{"formula": "2H-MoS2 (space group P63/mmc) with Nb replacing 3.12% of the Mo atoms (5.8×10²⁰ cm⁻³)", "case": "layered bulk crystal, periodic neutral dopants, pristine r2SCAN+rVV10 cell, no SOC", "xc": "HSE06 on r2SCAN+rVV10 geometries", "remark": "not checked against measurements", "dopant scattering potential for holes (rms matrix element times cell volume, between states 0.57 Å⁻¹ apart and 0.48 eV from the band edge) [eV Å³]": 110}
{"formula": "GaN (space group P6_3mc) doped with 6.1×10²⁰ cm⁻³ of Sn replacing 1.39% of the N atoms", "case": "non-SOC calculation, ordered array of neutral impurities, host at its undoped r2SCAN lattice constants", "xc": "DFT-r2SCAN", "remark": "not checked against measurements", "dopant scattering potential for holes (rms matrix element times cell volume, between states 0.40 Å⁻¹ apart and 0.08 eV from the band edge) [eV Å³]": 67}
{"formula": "CdTe (F-43m) with Li on 6.25% of the Cd sites (9.0×10²⁰ cm⁻³)", "case": "periodic array of neutral dopants, at the undoped r2SCAN+rVV10 lattice, no spin-orbit coupling", "xc": "DFT-r2SCAN", "remark": "not checked against measurements", "dopant scattering potential for holes (rms matrix element times cell volume, between states 0.68 Å⁻¹ apart and 0.19 eV from the band edge) [eV Å³]": 23}
{"formula": "zinc-doped GaAlAs2 (P-4m2) containing 6.8×10²⁰ cm⁻³ of substitutional Zn_Al (6.25% of that sublattice)", "case": "long-range-ordered alloy, regularly spaced neutral dopants, constrained to the pristine r2SCAN cell, no SO coupling", "xc": "DFT-r2SCAN", "remark": "not checked against measurements", "dopant scattering potential for holes (rms matrix element times cell volume, between states 0.55 Å⁻¹ apart and 0.21 eV from the band edge) [eV Å³]": 2}